rhodium hydride (Rh$_{9}$H) [I4/mmm] by r2SCAN → ΔE$_{f}$ 0.0 eV atom⁻¹
molybdenum nickel silicide (MoNiSi) [Pnma] by r2SCAN → ΔE$_{f}$ -0.5 eV atom⁻¹
Ni4GeSi [Pmc21] by r2SCAN → ΔE$_{f}$ -0.4 eV atom⁻¹
BaHAt [Pnma] by r2SCAN+rVV10 → ΔE$_{f}$ -1.3 eV atom⁻¹
chalcopyrite AgGaS2 [I-42d] by r2SCANh → ΔE$_{f}$ -0.7 eV atom⁻¹; vs experiment: formation enthalpy = -302.8 kJ/mol (298 K, EMF)
UOCl$_{4}$ [I4/m] by r2SCAN+rVV10 → ΔE$_{f}$ -2.1 eV atom⁻¹
LaPtGa intermetallic [P$\bar{6}$2m] by r2SCAN → ΔE$_{f}$ -1.1 eV atom⁻¹
cesium calcium cobalt arsenide (CsCaCo$_{4}$As$_{4}$) [P4/mmm] by r2SCAN → ΔE$_{f}$ -0.5 eV atom⁻¹